## gas-phase reaction MoOF4 + Si(NH2)4 → Mo(OSi(NH2)3)(NH2)F4, second reactant: a molecular model of an amino group; surface modeled: silicon nitride
ωB97X-D3(BJ) results
Hirshfeld charge on the Mo in the product: 1.03 e
Hirshfeld charge on the Si in the product: 0.53 e

## the gas-phase oxidative addition MoHCp(CO)2 + SiH4 → MoH2(SiH3)Cp(CO)2
ωB97X-D3(BJ) results
remark: the bond is only partly broken in the product
Hirshfeld charge on the Mo in the product: 0.29 e

## the gas-phase addition MoO2Cl2 + H2O → MoO(OH)2Cl2
ωB97X-D3(BJ) results
Hirshfeld charge on the Mo in the product: 0.92 e

## Mo(CO)5 + SiH2Cl2 → MoH(SiHCl2)(CO)5 (gas phase, oxidative addition)
ωB97X-D3(BJ) results
remark: the bond is only partly broken in the product
Hirshfeld charge on the Mo in the product: 0.17 e

## the gas-phase addition MoO2Br2 + SiH4 → MoH(O)(SiH3O)Br2
ωB97X-D3(BJ) results
Hirshfeld charge on the Mo in the product: 0.78 e
Hirshfeld charge on the Si in the product: 0.39 e

## gas-phase addition pathway from MoOCl3 + SiH4 to Mo(SiH3)(OH)Cl3
ωB97X-D3(BJ) results
Hirshfeld charge on the Mo in the product: 0.61 e

## gas-phase addition pathway from MoO2Cl2 + HI to MoO(OH)Cl2I
ωB97X-D3(BJ) results
Hirshfeld charge on the Mo in the product: 0.82 e

## gas-phase addition pathway from MoOF4 + BH3 to MoH(BH2O)F4
ωB97X-D3(BJ) results
remark: a species has a lower, rearranged form
Hirshfeld charge on the Mo in the product: 1.05 e
Hirshfeld charge on the B in the product: 0.23 e